DFT results

crystal & space group & functional & remark & enthalpy of mixing ΔH_mix with respect to pure Pbam selenium and Pbam sulfur [meV/atom] \\
\hline
Se3S5 & Cm & PBEsol+D3 & doubtful: it includes the strain energy of another functional's geometry & 25.56 \\